Simulation summary

With B1WC, we obtain for InAl$_{2}$GaP$_{4}$ (space group Pmm2) an E$_{mix}$ (ref. InGa$_{3}$P$_{4}$ and InAl$_{3}$P$_{4}$, both Pmm2) of 0.191 meV/atom.
With PET-MAD-S 1.6+D3(BJ) (machine-learned potential), we obtain for InAlGa2P4 (space group Pmm2, No. 25) an E$_{mix}$ (ref. InGa$_{3}$P$_{4}$ and InAl$_{3}$P$_{4}$, both Pmm2) of 1.632 meV/atom.